First-principles data

Q: What does r2SCAN+D3(BJ)+SOC give for ScGa4AlSb6 (space group P3m1)?
A: The electron effective mass is 0.33 electron masses.

Task: estimate the DFT-HSE06 result for NaLiSn2Br6 (space group R3).
Answer: electron effective mass 0.84 electron masses

Q: What does rMS-RPBEl give for MgTlAsCl6 (space group P312)?
A: The electron effective mass is 1.73 electron masses.

Q: What does BLYP give for MgIn2GeO6 (space group R-3)?
A: The electron effective mass is 0.25 electron masses.